First-principles data

r²SCAN+rVV10, against HSE06's band edges gives a H interstitial defect in Ca2BiI (C2/c) a depth of the defect's deepest level from the nearer band edge of 0.58 eV, a donor level below the CBM of 0.98 eV and an acceptor ionisation energy (EA − EV) of 0.58 eV.